DFT results

The reaction Ru(EtCp)2 → C14H17Ru* + H* (by C-H scission; Ru(EtCp)2 = bis(ethylcyclopentadienyl)ruthenium) at a full inhibitor layer of diethyl sulfide (bound by Et2S → C2H5S* + C2H5*; 2.5 per nm²), less one molecule per cell, on clean ruthenium (0001) surface (1.57 nm² surface unit cell) was studied in optB88-vdW//r2SCAN+rVV10 (remark: not checked against measurements; the inhibitors move aside, over an unknown barrier), where its ΔE$_{r}$ for forming the adsorbed products from the non-interacting reactants equals -0.62 eV.

the elementary step Ta(NH)I$_{4}$(ad) → TaI$_{4}$(ad) + NH(ad) on ε-TaN(10$\bar{1}$1) terminated by N atoms was studied in RPBE//rev-vdW-DF2 (remark: this method puts whole depositions too far uphill), where its reaction energy at infinite separation of the adsorbed species equals -0.23 eV.

Within optB88-vdW//rev-vdW-DF2, the reaction AlI* → Al* + I* on Al-terminated θ-CuAl2(001) (remark: this method puts whole depositions too far uphill) is found to have a reaction energy at infinite separation of the adsorbed species of -0.20 eV.

The reaction Si-O + H2 → Si-H + H-O of one molecule with one Si-O bond in glassy SiO$_{2}$ (for one representative 1.63 Å Si–O bond, attacked Si coordinated by 4 O, leaving O by 2 Si, Si–O–Si angle 128°) was studied in r2SCAN on r2SCAN+rVV10 geometries (remark: the same calculation in r2SCAN+rVV10 missed its lab check on reaction energies; a learned potential made the glass), where its energy change on reaction, starting from the free gas and the gas-free glass (negative when favoured) equals 1.73 eV.

Within r2SCAN+rVV10, the reaction Si-O + H2O → Si-OH + H-O of one molecule with one Si-O bond in hydrogen-free silicon oxycarbide glass with 9 atomic percent carbon (simulated as Si$_{42}$C$_{10}$O$_{64}$) (one site chosen for a low-lying TS, d(Si–O) = 1.67 Å, ∠Si–O–Si = 133°, 4 O on the attacked Si, 2 Si on the leaving O) (remark: this method missed its lab check on reaction energies; the glass is a bond-switching model) is found to have an energy change on reaction, starting from the free gas and the gas-free glass (negative when favoured) of -1.63 eV.

Within RPBE//rev-vdW-DF2, the elementary step CCHCHCHC* + * → CCHCHCC* + H* on Rh(211) (remark: not checked against measurements) is found to have a reaction energy at infinite separation of the adsorbed species of 0.51 eV.

Within rev-vdW-DF2//r2SCAN+rVV10, the reaction Si (adatom) + Ge (top layer) → Si (top layer) + Ge (adatom) (an adatom's exchange into the top layer) on clean Ge(001)-(2×1) (surface cell area 2.56 nm²) (remark: not checked against measurements) is found to have a reaction energy (ΔE$_{rxn}$) of -0.14 eV and a reaction energy to the product, at the best site found of -0.29 eV.

Within RPBE//r2SCAN+rVV10, the etch step *MoO + *O → MoO2(g) (the Mo is an adatom, and takes O from the terrace) on Mo(110) with 8.0×10¹⁴ cm⁻² O adsorbed on the terrace (surface unit cell of 1.12 nm²) (remark: not checked against measurements; the initial surface has a lower form; the open-shell product is less sure) is found to have a ΔE$_{rxn}$ (to separated products) of 3.12 eV.